First-principles data

Q: What does LDA give for intermetallic CoCu in P6$_{3}$/mmc?
A: The density of states within about 0.2 eV of the Fermi level is 1.166 states/eV per atom, the mean Fermi velocity is 2.893 10⁵ m/s, the spin polarisation near the Fermi level is -67.01 % and the largest spin moment on one atom is 1.533 μB.